| Crystal | System | Functional | Remark | Segregation energy ΔE_seg from a bulk Mo substitutional site (negative if bound) [eV] |
|---|---|---|---|---|
| arsenic at the [11̄0] tilt Σ3 (111) symmetric coincidence-site-lattice grain boundary in BCC Mo | energetically preferred interstitial position, 0.69 nm² of boundary area per solute atom | DFT (r2SCAN) | this method missed its lab check | -0.82 |